Relaxed structures from a DFT study of the aqueous cleavage of the Si-C bond of Si(OH)3-CF3 (a cluster model of a low-k film, as made or after a plasma) by F⁻; 3 further explicit waters

They can include metastable forms and fragments. Learned potentials proposed many of the starting structures.

The reactants' complex (1 C, 4 F, 9 H, 6 O and 1 Si atoms, charge -1, singlet), relaxed in B3LYP-D4 in a continuum of water:
21
pbc="F F F"
O -0.043 -1.576 -0.357
Si -0.912 -0.612 0.621
O -0.253 -0.515 2.1
O -1.316 0.799 -0.056
C -2.591 -1.496 0.98
F -2.441 -2.686 1.628
F -3.286 -1.779 -0.157
F -3.431 -0.754 1.755
F 0.201 1.715 -1.819
O 2.112 0.689 2.125
O 2.33 1.839 -0.325
O 0.422 -0.666 -2.812
H 0.097 -1.313 -1.313
H 0.65 -0.084 2.17
H -0.726 1.209 -0.781
H 2.198 1.111 1.229
H 1.519 1.821 -0.907
H 2.841 0.052 2.176
H 0.345 0.295 -2.55
H 2.577 2.773 -0.259
H -0.295 -0.82 -3.446

The products' complex (1 C, 4 F, 9 H, 6 O and 1 Si atoms, charge -1, singlet), relaxed in B3LYP-D4 in a continuum of water:
21
pbc="F F F"
O 1.555 0.594 2.47
Si 0.175 0.961 1.637
O 0.358 1.244 0.097
O -0.939 -0.184 2.012
C 0.684 -1.852 -0.909
F -0.416 -2.56 -1.226
F 1.148 -2.324 0.265
F 1.617 -2.104 -1.847
F -0.283 2.306 2.441
O 2.737 0.958 -1.049
O -2.862 -0.651 0.153
O -1.562 0.908 -1.648
H 2.079 -0.151 2.142
H 0.467 -0.777 -0.836
H 3.231 1.771 -0.869
H 1.852 1.093 -0.601
H -1.666 -0.353 1.357
H -2.485 -0.101 -0.584
H -3.708 -0.234 0.375
H -1.182 0.394 -2.376
H -0.8 1.06 -1.002

An intermediate (1 C, 4 F, 9 H, 6 O and 1 Si atoms, charge -1, singlet), relaxed in B3LYP-D4 in a continuum of water:
21
pbc="F F F"
O 0.228 0.563 -1.403
Si 0.449 1.679 -0.157
O -0.166 3.232 -0.308
O 1.182 1.179 1.276
C -1.308 1.12 0.61
F -1.682 1.845 1.717
F -2.368 1.25 -0.257
F -1.367 -0.187 1.025
F 1.972 2.162 -0.815
O 1.481 -1.584 1.919
O -0.129 -3.242 0.328
O -1.13 -1.777 -1.765
H 0.948 0.538 -2.05
H 0.455 3.874 -0.682
H 2.13 1.374 1.322
H 1.292 -0.657 1.668
H 0.913 -2.134 1.335
H -0.497 -2.747 -0.447
H 0.376 -3.973 -0.057
H -0.7 -0.898 -1.622
H -2.077 -1.617 -1.636

A reactant or product on its own (1 C, 3 F, 3 H, 3 O and 1 Si atoms, singlet), relaxed in B3LYP-D4 in a continuum of water:
11
pbc="F F F"
O 1.737 0.547 -0.503
Si 0.189 0.485 -0.024
O -0.746 1.126 -1.187
O 0.021 1.094 1.466
C -0.323 -1.358 0.226
F -0.157 -2.086 -0.911
F 0.399 -1.987 1.188
F -1.629 -1.496 0.579
H 1.983 0.428 -1.434
H -1.704 1.227 -1.068
H 0.23 2.02 1.668

A reactant or product on its own (1 C, 3 F and 1 H atoms, singlet), relaxed in B3LYP-D4 in a continuum of water:
5
pbc="F F F"
F 0.317 0.701 1.074
C -0.054 0.033 -0.033
F 1.022 -0.06 -0.836
F -0.4 -1.214 0.336
H -0.884 0.54 -0.541
